formula  symmetry  system  method  remark  result
Mo2V2S3Se5  No. 6  vanadium-site Bi (site 2 of 2), site fraction 1/4  DFT (LDA)  doubtful: it includes the strain energy of another functional's geometry  substitution energy E_sub 5.15 eV
LiO3 (lithium oxide)  No. 44  (010) face, 9.9 Å thick layer  HISS  doubtful: it includes the strain energy of another functional's geometry  surface energy per unit area 0.46 J/m²
Cd3HgZn2Se6 (cadmium mercury zinc selenide)  No. 8  neutral vacant Se site (next to 2 Cd, 1 Hg and 1 Zn), 36 atoms per supercell, pure elements as reference  DFT-r2SCAN  -  E_form 1.98 eV
monoclinic Cu2SiS3(010) surface  No. 9  11.0 Å thick layer  DFT-HSE06  -  ionization potential (IP) 6.05 eV
intermetallic Co3CuAl4  No. 10  -  DFT-PBEsol  -  mean atomic volume 11.9 Å³/atom
intermetallic ZrRhIn  No. 38  -  AM05  -  near-Fermi-level density of states (DOS, window half-width ≈ 0.4 eV) 0.757 states/eV per atom
intermetallic MoNi8(100) surface  No. 139  11.2 Å thick layer  DFT-PBEsol  doubtful: the cells may be in different spin or electronic states, so their differences needn't come from the stated change  near-Fermi-level density of states (DOS, window half-width ≈ 0.2 eV) 1.667 states/eV per atom
PdNi2Ge2Si  No. 99  -  DFT-HSE06  -  mean atomic volume 13.9 Å³/atom
Cs2AuH5 (cesium gold hydride)  No. 107  -  DFT-PBEsol  -  bulk modulus B 12 GPa
TlCdSb (thallium cadmium antimonide)  -  film, in (010) orientation,, ~10 Å thick, outermost Tl replaced by Hg  DFT-r2SCAN  -  near-Fermi-level density of states (DOS, window half-width ≈ 0.2 eV) 0.375 states/eV per atom
ZrTiV3Ir  R3m  -  AM05  -  mean atomic volume 15.3 Å³/atom
Li2H4O2BrI  No. 25  O-site S (site 1 of 2), site fraction 1/8  DFT-PBEsol  -  substitution energy E_sub 3.27 eV
intermetallic TaRh2  No. 194  -  r²SCAN+SOC  -  near-Fermi-level density of states (DOS, window half-width ≈ 0.4 eV) 0.720 states/eV per atom
In6P2As3Sb  P1  S substituting for P (site 1 of 2), 1 in 4  r²SCAN+rVV10  doubtful  substitution energy E_sub -0.17 eV
Cr2TaNbF12  I4/mmm  -  DFT-r2SCAN  doubtful: the cell and its end members may not have kept one structure  ΔE_mix vs. P4/mmm CrTaF6 and P4/mmm CrNbF6 -13.97 meV/atom
intermetallic TiVRuSn(110) surface  No. 216  4.4 Å thick layer  PBEsol+SOC  doubtful: it includes the strain energy of another functional's geometry  surface energy per unit area 1.90 J/m²